{"compound": "isolated Co adatom on strained Au(111) (in-plane ε_xx = ε_yy = −3%)", "method": "r2SCAN+rVV10", "shortest adatom–Au bond length at the global-minimum site [Å]": 2.52, "z_ad − z_top(clean) at the lowest-energy site [Å]": 1.86, "atoms-in-molecules (AIM) charge at the lowest-energy site [e]": 0.52, "abs(μ_spin) on the adatom (Hirshfeld, lowest site) [Bohr magnetons]": 2.19, "energy in the hcp hollow less that in the fcc hollow [eV]": 0.013}